Calculated properties

compound  symmetry  case  functional  remark  result
ScGe2 (scandium digermanide)  C2/c  Sc-site Zr, 1 in 10  r2SCAN meta-GGA  -  a 3.858 Å; cell length b 15.10 Å; lattice parameter c 3.783 Å; average nearest-neighbor distance at the 10-coordinate dopant site 2.904 Å; lattice volume change on a per-atom basis -0.192 %
Ag2Ba2S2Se  C2/m  -  PET-OMat-S+D3(BJ) (machine-learned potential)  -  wavenumber of the lowest-lying optical phonon at the Brillouin zone centre (negative if imaginary) 51.79 cm^-1
Zr2Si2TeSe  P4mm  In substituting for Si, 1 in 8  r2SCAN meta-GGA  -  a 3.664 Å; lattice parameter c 9.550 Å; average nearest-neighbor distance at the 8-coordinate dopant site 2.794 Å; lattice volume change on a per-atom basis 2.197 %
Ga3CuPd4Y2  P-4m2  neutral Cu-on-Ga antisite (5-fold site), 40-atom cell, from the pure elements  mBEEF  doubtful: it includes the strain energy of another functional's geometry  energy of formation 1.35 eV
hexagonal Na3P  P63/mmc  neutral P vacancy, 24-atom cell  r2SCAN meta-GGA  -  average nearest-neighbor outward relaxation at the defect site 0.094 Å; maximum atomic displacement in the host lattice 0.358 Å
AsP  P3m1  neutral missing P atom, 36-atom cell, As-rich  SevenNet-l3i5 (machine-learned potential)  doubtful: it includes the strain energy of another functional's geometry  energy of formation 1.19 eV
AlFeCu2O4  P-3m1  (10-10) surface plane, 7.3 Å film  HSE06 hybrid DFT  -  highest spin magnetic moment among all atomic sites 4.138 μ_B
ordered Cd0.8Zn0.2S0.2Te0.8  R3m  (11-20) surface plane, 4.4 Å film  DFT-LDA  doubtful: it includes the strain energy of another functional's geometry  surface energy γ 0.35 J/m²
Bi3TlCs4  Pmm2  neutral Tl-on-Bi antisite (site 2 of 3), 32-atom cell  DFT-LDA  -  density of states within about 0.4 eV of the Fermi energy 0.478 states/eV per atom
MoZrSi  Pnma  -  PET-OMat-S (machine-learned potential)  -  cell volume per atom 17.0 Å3/atom
VHf4C5  R-3m  neutral missing C atom (site 1 of 3), 30-atom cell  r2SCAN+SOC  -  density of states within about 0.4 eV of the Fermi energy 0.218 states/eV per atom
CuAuSr2  P2_1/m  (0 1 0) surface plane, 6.7 Å film  HSE06 hybrid DFT  -  work function φ 2.78 eV